Computed values

We ran LDA on a neutral Cu-on-Mg antisite defect (CuMg) in Mg2Cu5Ga4 in Fmmm, No. 69 (supercell of 33 atoms) and found that its density of states within about 0.4 eV of the Fermi level is 0.279 states/eV per atom.
When O substituting for B (next to 5 B and 1 C) in B13C2 in R-3m (1 in 52) is calculated with LDA, the density of states within about 0.4 eV of the Fermi level is 0.134 states/eV per atom.
We ran TM on Y5TeSe5 in C2/m, No. 12 and found that its density of states within about 0.4 eV of the Fermi level is 0.356 states/eV per atom.
We ran LDA on P incorporated on the S sublattice (PS) (8-fold site) in NpS2 in P4/nmm, No. 129 (1-in-16 replacement) and found that its density of states within about 0.4 eV of the Fermi level is 1.913 states/eV per atom, its spin polarisation near the Fermi level is 89.01 %, its net spin moment of the cell is 28.55 μB and its largest spin moment on one atom is 3.255 μB.